Computed values

We ran r2SCAN on HSE06 geometries on a vacancy of Si in zinc-blende SiGe in F-43m (an ordered alloy, charge -3, spin 1/2, about C2v symmetry, nucleus: Ge with 3 Si at 2.43 to 2.47 Å, with the most spin, mean of 2 alike) (remark: the isotropic part lacks core polarization) and found that its isotropic ⁷³Ge hyperfine constant is -190 MHz and its anisotropic ⁷³Ge hyperfine coupling constant b (A∥ = a + 2b) is -7.69 MHz. When interstitial Ge in diamond-cubic Ge in Fd-3m (at the measured lattice, charge +1, spin 1/2, about Cs symmetry, nucleus: Ge with 4 Ge at 2.41 to 2.55 Å, part of the defect and with the most spin) is calculated with hybrid DFT (HSE06) (remark: this charge is never the stable one; the isotropic part lacks core polarization), the isotropic ⁷³Ge hyperfine constant is -76.0 MHz and the anisotropic ⁷³Ge hyperfine coupling constant b (A∥ = a + 2b) is -20.3 MHz.